Simulation summary

At the DFT (PBEsol) level, the (100) surface of Hf2N2Se (Immm) (12.4 Å film) shows a theoretical E_g of 0.69 eV.
At the OFR2 level, the (100) surface of SrAu2Zn2 (I4/mmm) (8.4 Å film) (remark: doubtful: it includes the strain energy of another functional's geometry) shows a surface formation energy of 0.91 J m⁻².
At the SevenNet-l3i5+D3(BJ) (machine-learned potential) level, BaPbTiSnO6 (#47) shows a Debye characteristic temperature from elastic data of 474.7 K.
According to DFT (PBEsol), IrNiO4 (#109) has a polycrystalline shear wave velocity of 2.328 km s⁻¹ and a Debye characteristic temperature from elastic data of 367.5 K.
At the DFT (PBEsol) level, substitutional silicon on the arsenic site in Ag3AsSe4 (#215) (1 out of 4) shows a near-Fermi-level density of states (DOS, window half-width ≈ 0.4 eV) of 0.485 states/eV per atom.
According to DFT (r2SCAN), substitutional antimony on the palladium site (site 2 of 2) in D022 Pd3In (1 out of 24) has a near-Fermi-level density of states (DOS, window half-width ≈ 0.4 eV) of 0.416 states/eV per atom.
At the DFT (r2SCAN) level, Hf3ScAs2 (#115) shows a V/N of 18.8 A^3/atom.
According to r2SCAN+rVV10, Cd2Pt2SiGe (#26) (remark: doubtful: it includes the strain energy of another functional's geometry) has a mixing energy relative to CdPtSi and CdPtGe in the Pnma structure of -0.221 meV/atom.
At the mBJ level, Ge substituting for P in SnP2O6F2 (P-3) (1 in 6) shows a cell spin magnetic moment of 1 Bohr magnetons and a largest on-site spin moment of 0.319 Bohr magnetons.
According to r2SCAN+rVV10, an Ag2CuAl2(11-20) slab (#160) (7.1 Å thick film) has a theoretical E_g of 0.00 eV.
According to SevenNet-0 (machine-learned potential), substitutional zirconium on the yttrium site in Mg5La2Y (#12) (1 out of 4) has a substitutional energy of 0.78 eV.
At the r2SCAN+SOC level, a 2D sheet of Zr2TiTe6 shows a vacuum work function of 4.99 eV.
According to MACE-MPA-0 (machine-learned potential), substitutional manganese on the titanium site in TiS (#187) (1 out of 18) has a substitutional energy of 2.04 eV.
According to vdW-DF3-opt2, V6Cr5In (#71) has a near-Fermi-level density of states (DOS, window half-width ≈ 0.4 eV) of 0.914 states/eV per atom.
According to BEEF-vdW, a neutral vacancy on the tantalum sublattice (site 1 of 3) in HfTa5C6 (#123) (cell size N_atoms = 48) has a near-Fermi-level density of states (DOS, window half-width ≈ 0.4 eV) of 0.281 states/eV per atom.
According to MS1, a Ga2Al3P4As(010) slab (#44) (5.8 Å thick film) (remark: doubtful: the cell isn't fully relaxed) has a conduction band minimum below the vacuum level of 5.00 eV.
According to HSEsol, a sheet of WV3Se8 (Cm) (1 layer) has a net magnetic moment μ of 0.25 μB per atom.
At the DFT (PBEsol) level, substitutional selenium on the phosphorus site (site 1 of 2) in In4P2AsSb (#82) (1 out of 10) (remark: doubtful) shows a substitutional energy of -0.33 eV.
At the DFT (r2SCAN) level, the (110) surface of Zr2NbAu (P4/mmm) (4.8 Å film) shows a vacuum work function of 3.96 eV.
At the MACE-MPA-0 (machine-learned potential) level, substitutional manganese on the tungsten site in WMoGe2Si2 (#38) (1 out of 6) shows a substitutional energy of 0.27 eV.
At the HSEsol+SOC level, an IrRh2Pt(110) slab (#123) (7.6 Å thick film) shows a near-Fermi-level density of states (DOS, window half-width ≈ 0.2 eV) of 1.016 states/eV per atom.
According to DFT (r2SCAN), a Sr2ZnNAs(010) slab (#11) (8.0 Å thick film) has a theoretical E_g of 1.06 eV.
At the MS0 level, an In3Al2P5(100) slab (#5) (9.0 Å thick film) shows a conduction band minimum below the vacuum level of 4.40 eV.
At the SevenNet-0+D3(BJ) (machine-learned potential) level, Cd2Hg2SeS3 (#8) shows a V/N of 26.5 A^3/atom.